With SevenNet-l3i5 (machine-learned potential), we obtain for the Ge_{Al} defect in Al2CoRu (Fm-3m) (on 1 of 16 sublattice sites) a ΔE_sub of 0.99 eV.

Calculations on the In_{Cd} defect in rock-salt cadmium monosulfide (Fm-3m) (on 1 of 16 sublattice sites) with PBE+D3 (remark: doubtful: it includes the strain energy of another functional's geometry) yield a ΔE_sub of -0.29 eV.

Calculations on the P_{Se} defect (next to 2 Sn and 1 Zr) in Se4SnZr (P2/m) (on 1 of 16 sublattice sites) with DFT-LDA (remark: doubtful: it includes the strain energy of another functional's geometry) yield a ΔE_sub of 1.63 eV.

Calculations on C substituting for N (site 3 of 8) in Ge3Si3N8 (Pm) (1 in 16) with MACE-MPA-0 (machine-learned potential) yield a ΔE_sub of 2.52 eV.